Simulation summary

compound & symmetry & method & result \\
\hline
ordered Ca3SbAs0.5P0.5 & P21/c, monoclinic & r2SCAN+rVV10 & Bader partial charge averaged over Ca sites 1.42 e; Bader partial charge averaged over Sb sites -2.11 e; Bader partial charge averaged over As sites -2.12 e; Bader partial charge averaged over P sites -2.15 e \\
Cd2 I1 P2 Sb1 & C2/c, monoclinic & r2SCAN+rVV10 & Bader partial charge averaged over Cd sites 0.62 e; Bader partial charge averaged over Sb sites 0.27 e; Bader partial charge averaged over P sites -0.48 e; Bader partial charge averaged over I sites -0.55 e \\
Mn1 S3 V1 & P21/m, monoclinic & DFT-r2SCAN & Bader partial charge averaged over Mn sites 1.30 e; Bader partial charge averaged over V sites 1.51 e; Bader partial charge averaged over S sites -0.94 e \\
Cs2 F12 Mg1 Pd3 & R-3m, rhombohedral & DFT-r2SCAN & Bader partial charge averaged over Cs sites 0.95 e; Bader partial charge averaged over Mg sites 1.80 e; Bader partial charge averaged over Pd sites 1.53 e; Bader partial charge averaged over F sites -0.69 e \\
As2 Ba2 Cu1 Li1 & P-6m2, hexagonal & r2SCAN+rVV10 & Bader partial charge averaged over Li sites 0.85 e; Bader partial charge averaged over Ba sites 1.28 e; Bader partial charge averaged over Cu sites -0.06 e; Bader partial charge averaged over As sites -1.68 e \\
Ba5 Hg2 O2 Sb4 & C2/m, monoclinic & r2SCAN+rVV10 & Bader partial charge averaged over Ba sites 1.36 e; Bader partial charge averaged over Hg sites -0.30 e; Bader partial charge averaged over Sb sites -0.83 e; Bader partial charge averaged over O sites -1.45 e \\
Ag5 Ga1 Mg2 & Pbam, orthorhombic & DFT-r2SCAN & Bader partial charge averaged over Mg sites 1.58 e; Bader partial charge averaged over Ag sites -0.61 e; Bader partial charge averaged over Ga sites -0.11 e \\
Cu3 Ni2 Pd6 & P-1, triclinic & DFT-r2SCAN & Bader partial charge averaged over Ni sites 0.32 e; Bader partial charge averaged over Pd sites -0.21 e; Bader partial charge averaged over Cu sites 0.21 e \\